Computed values

cleavage of iodine from surface-bound SiHI3, with SiHI2 and I both staying adsorbed, on C54-TiSi2(111) terminated by silicon / rev-vdW-DF2 / stretched Si-I bond length in the TS geometry (bond breaking) 2.60 Å / ν‡ (magnitude of the imaginary frequency, fixed slab) 26 cm-1 / net adsorbate charge at the transition state from Bader analysis -0.15 e / E_ZPE(TS) − E_ZPE(IS) -0.02 eV
SiBr2I* → SiBr2* + I* on the Si-terminated tetragonal MoSi2(112) surface / rev-vdW-DF2 (remark: the saddle is mainly another motion than the bond's breaking) / stretched Si-I bond length in the TS geometry (bond breaking) 2.69 Å / ν‡ (magnitude of the imaginary frequency, fixed slab) 4 cm-1 / net adsorbate charge at the transition state from Bader analysis -0.38 e / E_ZPE(TS) − E_ZPE(IS) -0.01 eV
decomposition SiFI* → SiF* + I* over Ni-terminated δ-Ni2Si(100), indexed with b < a < c / rev-vdW-DF2 (remark: the saddle is mainly another motion than the bond's breaking) / stretched Si-I bond length in the TS geometry (bond breaking) 3.80 Å / ν‡ (magnitude of the imaginary frequency, fixed slab) 38 cm-1 / net adsorbate charge at the transition state from Bader analysis 0.17 e / E_ZPE(TS) − E_ZPE(IS) 0.00 eV